At the HSE level, a Cd-for-Ti substitution (CdTi) in Ti₂Pd₃ (space group C2/m, No. 12) (site fraction 1/12) (remark: doubtful) shows a N(E) within ~0.4 eV of EF of 0.474 states/eV per atom.

According to GGA-PBEsol, neutral antisite Te on the S sublattice (TeS) (next to 1 Nb and 2 Re) in NbReS₂Te₂ (space group Imm2, No. 44) (36 atoms/cell) has a N(E) within ~0.4 eV of EF of 0.538 states/eV per atom.

According to HSE, a Mn-for-Hf substitution (MnHf) in MgHfPd₂ (space group Fm3̄m, No. 225) (site fraction 1/8) has a N(E) within ~0.4 eV of EF of 0.472 states/eV per atom, a spin polarization around the Fermi energy of -2.10 %, a total magnetization of the cell of 4.721 μB and a largest atomic spin magnetic moment of 4.616 μB.

At the DFT-LDA level, a neutral P vacancy in Al2PAs (space group C2/m) (32-atom cell) shows a N(E) within ~0.4 eV of EF of 0.167 states/eV per atom.

At the GGA-PBEsol level, a Zn-for-Al substitution (ZnAl) (next to 3 Ag and 9 Al) in AgCuAl₂ (space group P3m1, No. 156) (site fraction 1/18) shows a N(E) within ~0.4 eV of EF of 0.291 states/eV per atom.

According to r²SCAN, a N-for-O substitution (NO) in BaPtBiO₆ (space group P312, No. 149) (site fraction 1/18) has a N(E) within ~0.4 eV of EF of 0.518 states/eV per atom.

At the GGA-PBEsol level, a neutral O interstitial in Ba4Sn2Bi5 (space group P-1) (33-atom cell) shows a N(E) within ~0.4 eV of EF of 0.480 states/eV per atom.

At the r²SCAN level, neutral antisite Se on the Te sublattice (SeTe) (site 2 of 2) in Pt₂S₂SeTe (space group Cm, No. 8) (36 atoms/cell) (remark: doubtful: the average over energy may be far from the value at the Fermi level itself, and can even change the other way) shows a N(E) within ~0.4 eV of EF of 0.162 states/eV per atom.

At the BEEF-vdW level, NbMoSn₂S₈ (space group Pmm2, No. 25) shows a N(E) within ~0.4 eV of EF of 0.487 states/eV per atom.

According to BEEF-vdW, an Ag-for-Ir substitution (AgIr) in MoIrCo₂ (space group P4/mmm, No. 123) (site fraction 1/8) has a N(E) within ~0.4 eV of EF of 1.020 states/eV per atom, a spin polarization around the Fermi energy of 1.73 %, a total magnetization of the cell of 5.245 μB and a largest atomic spin magnetic moment of 0.451 μB.

According to HSE, a neutral vacancy on the Al sublattice (VAl) (site 2 of 2) in RuPt₂CuAl₂ (space group P4̄m2, No. 115) (24 atoms/cell) has a N(E) within ~0.4 eV of EF of 0.511 states/eV per atom.

At the GGA-PBEsol level, a neutral Sn-on-Pb antisite in PbSnTe2 (space group Pmma) (32-atom cell) shows a N(E) within ~0.4 eV of EF of 0.206 states/eV per atom.